First-principles data

1. (3NH₂ + NH₃)/AlN(0001) with one adsorbate on each top-layer Al, surface N atom (bonded to H and Al, and to C of the adsorbate; accepting 2 H bonds from N, donating an H bond to N; level with the adsorbate-free surface's top heavy atom; one of 2 alike) beside reacted hexafluorobutadiene (split into C4HF5 (with H from the slab, on N) and F (with no bond to the surface)), areal coverage of 1.00 per square nanometer: r2SCAN ΔSCF on r2SCAN+rVV10 geometries (remark: its lab check passed, but had no case like this; the slab has an unscreened polarization field; other products may be lower) final-state (screening) part of the N 1s shift (relative to the substrate's own line) 0.82 eV